Simulation summary

Compound	System	Functional	Closest bonding distance of adsorbate N to surface P [Å]	Largest adsorption-induced change in N-H bond length [Å]
NH2 adsorbed on bare InP(110)	coverage 0.68 per nm², intact	r2SCAN+rVV10	1.73	-0.013